Computed values

NbMo5PtAg (Pmm2) | r²SCAN | cell parameter a 5.021 Å | b 5.033 Å | lattice parameter c 5.041 Å
tetragonal PtNi5Sn2 (I4/mmm) | r2SCAN+SOC | near-Fermi-level density of states (DOS, window half-width ≈ 0.4 eV) 0.684 states/eV per atom